F adatom on Mo(110) precovered with 10.7 C atoms per nm², 1.12 nm² cell by rev-vdW-DF2 (remark: the surface itself rearranges; the layer rearranges into a lower form than its reference; may include a further rebuilding of the surface) => net Bader charge on the adsorbate -0.63 e, work function change on adsorption 0.37 eV, highest harmonic wavenumber of the adsorbate 566 cm-1
adsorbed NH2 on unpassivated Si(100) with a p(2×2) buckled-dimer reconstruction, coverage 0.85 per nm², intact by r²SCAN+rVV10 => net Bader charge on the adsorbate -0.78 e, vacuum level shift on adsorption -0.39 eV, magnitude of the adsorbate's Hirshfeld spin moment 0.00 μB
MgCp2 adsorbed on bare Ge(100), with buckled dimers (p(2×2)), coverage 0.78 per nm², intact by r²SCAN+rVV10 (remark: partly dissociated, with a bond stretched by over 18%) => net Bader charge on the adsorbate 0.29 e, vacuum level shift on adsorption -0.50 eV
CH3C(CH3)CHC(CH3)CH3 adsorbed on Ru(10-15) by rev-vdW-DF2 => net Bader charge on the adsorbate -0.26 e, work function change on adsorption (one adsorbate per 1.35 nm²) -0.53 eV, highest harmonic wavenumber of the adsorbate 3042 cm-1
SiH3(NMe2) adsorbed on diamond(100)-(2×1), with one H on each dimer atom, coverage 0.99 per nm², intact by r²SCAN+rVV10 => net Bader charge on the adsorbate -0.01 e, vacuum level shift on adsorption -0.07 eV
tBuCOOH adsorbed on β-Si3N4(0001) with 6.0 F and 6.0 NH per nm², coverage 0.67 per nm², intact by r²SCAN+rVV10 => net Bader charge on the adsorbate 0.03 e, vacuum level shift on adsorption -0.42 eV
CF3COOH/NH-terminated TiN(111), NH filling the next N layer, coverage 1.08 per nm², intact by r²SCAN+rVV10 (remark: an idealized termination) => net Bader charge on the adsorbate -0.09 e, work function change on adsorption 1.18 eV
bis(1-dimethylamino-2-methyl-2-propoxo)tin adsorbed on α-cristobalite SiO2(101) with 4.9 single silanols per nm², coverage 0.61 per nm², intact by r²SCAN+rVV10 (remark: partly dissociated, with a bond stretched by over 18%) => net Bader charge on the adsorbate 0.20 e, vacuum level shift on adsorption -1.00 eV